Simulation summary

Calculations on YAuPb (space group F-43m) with DFT (r2SCAN) yield a N(EF) including spin-orbit coupling of 0.07 per eV per atom.
Calculations on Mg2Pd2Sn (space group No. 127) with hybrid DFT (HSE06) yield a calculated band-gap energy of 0.0 eV.
Calculations on Pt3ZnSi5 (space group No. 15) with DFT (r2SCAN) yield a N(EF) including spin-orbit coupling of 0.21 per eV per atom and a binding energy per atom relative to free atoms (SOC included) of 4.97 eV/atom.
With DFT (r2SCAN), we obtain for CaRhGa2 (space group No. 62) a number of electrons in occupied 4d states per Rh atom of 8.5, a centroid of the occupied Rh 4d PDOS (EF = 0) of -2.72 eV, a number of electrons in occupied 4s states per Ga atom of 1.2, a centroid of the occupied Ga 4s PDOS (EF = 0) of -6.86 eV, a number of electrons in occupied 4p states per Ga atom of 2.4 and a centroid of the occupied Ga 4p PDOS (EF = 0) of -3.03 eV.
Calculations on MgMnCl6 (space group No. 5) with r2SCAN+U+rVV10 yield an average Bader volume per Mg atom of 5.3 Å³, an average Bader volume per Mn atom of 8.3 Å³ and an average Bader volume per Cl atom of 28.4 Å³.
Calculations on Ba2Sr6Ca (space group No. 12) with DFT (r2SCAN) yield a net spin moment of 0.1 Bohr magnetons per atom.
With DFT (r2SCAN), we obtain for Ca2Ag3AlGe4 (space group P-4m2) a reflectivity at 450 nm of 48 %, a reflectivity at 550 nm of 42 %, a reflectivity at 633 nm of 48 % and a reflectivity at 650 nm of 50 %.
With r2SCAN+rVV10, we obtain for the 155Gd Mössbauer resonance in Ba3GdLuS6 (space group No. 167) a δ(Gd) relative to the SmPd3 source of 0.52 mm/s, a signed quadrupole coupling constant (QCC) of Gd of -7.89 mm/s, a Gd-site Vzz of -17.9 ×10²¹ V/m² and an asymmetry parameter η of the Gd EFG tensor of 0.00.
Calculations on Pt12In3Al (space group P4/mmm) with DFT (r2SCAN) yield a CIE L* of 85, an a* of -7, a CIELAB b* (+ yellow, − blue) of 5 and a chroma in the CIE L*a*b* colour space of 8.
Calculations on Cu2MgV2O8 (space group P21/c) with r2SCAN+U yield a maximum local spin magnetic moment μ_spin within a sphere of 0.71 μB, an average spin splitting within 1 eV below the valence band maximum of 0.018 eV, an average spin splitting in the lowest 1 eV of unoccupied states of 0.007 eV and a ΔE (lowest non-altermagnetic order minus lowest altermagnetic order) of -0.1 meV per magnetic atom.
With r2SCAN shifted to the HSE06 gap, we obtain for CaAg2Se2 (space group No. 164) a calculated absorption onset relative to the band gap of 0.07 eV, a direct absorption onset at α = 10 μm⁻¹ of 2.93 eV, a direct-transition absorption coefficient α(589 nm) of 5.9 per μm and an ideal solar conversion efficiency of a 0.5 micron thick PV cell without phonon-assisted absorption of 29.3 %.
Calculations on SrLaCuSi3 (space group No. 69) with DFT (r2SCAN) yield a Sr-site Vzz of -0.50 ×10²¹ V/m², an asymmetry parameter η of the Sr EFG tensor of 0.25, an unsigned quadrupole coupling constant (QCC) of Sr of 3.67 MHz, a highest nuclear quadrupole resonance frequency of strontium of 0.609 MHz, a La-site Vzz of 1.63 ×10²¹ V/m² and an asymmetry parameter η of the La EFG tensor of 0.09.